First-principles data

the reaction in water of the HF2⁻ anion with the silicon nitride model compound Si(NH2)2F-NHSiH3 to break the Si–N bond (associative pathway, 6 additional explicit waters, etchant concentration 1 mol/L) was studied in ωB97M-V/SMD//B3LYP-D4 (remark: this method missed its lab check; probably overstates the barrier, as another protonated group would leave first; another path, with a much lower barrier, may be taken instead; ωB97M-V's Si-N barriers are far below those from measured etch rates), where its Gibbs free energy barrier at 25 °C (largest rise from the reactants or any preceding minimum, including off-path minima) equals 58.2 kJ/mol.
the aqueous cleavage of the Ge-O bond of Ge(SiH3)3-OH (a cluster model of SiGe) by water (3 further explicit waters, in pure water, direct path with no adduct) was studied in r2SCAN-D4/SMD//B3LYP-D4 (remark: this method missed its lab check), where its maximum Gibbs energy rise from the reactants or any minimum to a later transition state at 25 °C equals 98.3 kJ/mol and its base-10 logarithm of the per-bond Eyring rate (s⁻¹) in neat water at 25 °C equals -4.4.
Within ωB97M-V/C-PCM//B3LYP-D4, the Hf-N bond-breaking reaction in wet etching of an oxidized hafnium nitride surface (modeled as the cluster HfF3-NH2) by aqueous HF2⁻ (3 additional explicit H₂O, etchant at 1 mol L⁻¹, path starting with binding of the new group at the metal center) (remark: this method missed its lab check; the metal has fewer neighbors than in many solids, so may react far more easily than its film; the metal may hold too few waters; ωB97M-V's barriers on metals are below measured ones) is found to have a maximum Gibbs energy rise from the reactants or any minimum to a later transition state at 25 °C of 39.1 kJ/mol and a log10 of the pseudo-first-order Eyring rate constant per bond in s⁻¹ at 25 °C and 1 mol/L etchant of 5.9.
Within ωB97M-V/C-PCM//B3LYP-D4, HF-induced splitting of GeH2(SiH3)-SiH3 (SiGe model cluster) at its Ge–Si bond under aqueous conditions (no extra explicit waters, [etchant] = 1 mol/L, direct path with no adduct formed) (remark: this method missed its lab check; ωB97M-V's barriers for Ge and SiGe are far above those from measured etch rates) is found to have a maximum Gibbs energy rise from the reactants or any minimum to a later transition state at 25 °C of 205.4 kJ/mol and a log10 of the pseudo-first-order Eyring rate constant per bond in s⁻¹ at 25 °C and 1 mol/L etchant of -23.2.
the aqueous cleavage of the Si-Cl bond of Si(SiH3)3-Cl (a cluster model of silicon after a halogen's etch) by F⁻ (6 further explicit waters, etchant at 1 mol/L, associative path) was studied in ωB97M-V/C-PCM//B3LYP-D4 (remark: this method missed its lab check; rough, as its top isn't a saddle), where its maximum Gibbs energy rise from the reactants or any minimum to a later transition state at 25 °C equals 29.8 kJ/mol and its log10 of the pseudo-first-order Eyring rate constant per bond in s⁻¹ at 25 °C and 1 mol/L etchant equals 7.6.
the aqueous cleavage of the Si-N bond of SiF3-N(SiH3)2 (a cluster model of silicon nitride) by HF2⁻ (2 further explicit waters, etchant at 1 mol/L, an alternative to the lowest path found, associative path) was studied in DLPNO-CCSD(T)/CBS//B3LYP-D4 plus ωB97M-V/SMD solvation (remark: this method missed its lab check; ωB97M-V's Si-N barriers are far below those from measured etch rates), where its maximum Gibbs energy rise from the reactants or any minimum to a later transition state at 25 °C equals 52.6 kJ/mol.
Within r2SCAN-D4/SMD//B3LYP-D4, cleavage of the Si–C bond in Si(OH)3-CH3, a molecular model of low-k organosilicate glass, by aqueous HF (4 additional explicit waters, etchant concentration 1 mol/L, associative mechanism, alternative to the lowest-energy path located) (remark: this method missed its lab check) is found to have a maximum Gibbs energy rise from the reactants or any minimum to a later transition state at 25 °C of 149.8 kJ/mol.
Within r2SCAN-D4/SMD//B3LYP-D4, the HfF3-NH2 + H3O⁺ acid hydrolysis reaction (aq, Hf–N cleavage, cluster model of oxidized Hf nitride surface) (1 M etchant, +3 explicit H2O, hydrolytic cleavage) (remark: this method missed its lab check; the metal has fewer neighbors than in many solids, so may react far more easily than its film; the metal may hold too few waters; ωB97M-V's barriers on metals are below measured ones) is found to have a maximum Gibbs energy rise from the reactants or any minimum to a later transition state at 25 °C of 45.4 kJ/mol and a log10 of the pseudo-first-order Eyring rate constant per bond in s⁻¹ at 25 °C and 1 mol/L etchant of 4.8.
the reaction in water of the HF2⁻ anion with the silicon nitride model compound Si(NH2)2(OH)-NHSiH3 to break the Si–N bond (1 further explicit water, 1 mol/L etchant, associative path other than the lowest one found) was studied in LC-ωPBE-D3(BJ)/SMD//B3LYP-D4 (remark: this method missed its lab check; with so few waters the barrier may be far off; ωB97M-V's Si-N barriers are far below those from measured etch rates), where its maximum Gibbs energy rise from the reactants or any minimum to a later transition state at 25 °C equals 69.9 kJ/mol.
the SiH2(GeH3)-GeH3 + H2O2 reaction in water (Si–Ge bond oxidation, cluster model of SiGe) (6 extra explicit H2O, [etchant] = 1 M, multistep oxidation pathway) was studied in ωB97M-V/C-PCM//B3LYP-D4 (remark: this method missed its lab check; ωB97M-V's barriers for Ge and SiGe are far above those from measured etch rates), where its maximum Gibbs energy rise from the reactants or any minimum to a later transition state at 25 °C equals 130.1 kJ/mol and its log10 of the pseudo-first-order Eyring rate constant per bond in s⁻¹ at 25 °C and 1 mol/L etchant equals -10.0.
Within LC-ωPBE-D3(BJ)/SMD//B3LYP-D4, the Ge–Si bond-breaking reaction in the etching of SiGe by aqueous HF2⁻ with NH4⁺, modeled by the Ge(OH)3-SiH3 cluster (3 extra explicit H2O, [preassociated etchant] = 1 M, associative alternative to the lowest-energy path found) (remark: this method missed its lab check; ωB97M-V's barriers for Ge and SiGe are far above those from measured etch rates) is found to have a maximum Gibbs energy rise from the reactants or any minimum to a later transition state at 25 °C of 180.7 kJ/mol.
Within PBE0-D3(BJ)/SMD//B3LYP-D4, the oxidation of the Si–Ge bond in SiH2(OH)-GeH3 (a cluster model of SiGe) by aqueous H2O2 in the presence of F⁻ (multi-step oxidation pathway, 3 extra explicit waters, 1 mol L⁻¹ pre-associated etchant) (remark: this method missed its lab check; ωB97M-V's barriers for Ge and SiGe are far above those from measured etch rates) is found to have a maximum Gibbs energy rise from the reactants or any minimum to a later transition state at 25 °C of 52.1 kJ/mol and a log10 of the pseudo-first-order Eyring rate constant per bond in s⁻¹ at 25 °C and 1 mol/L preassociated etchant of 3.7.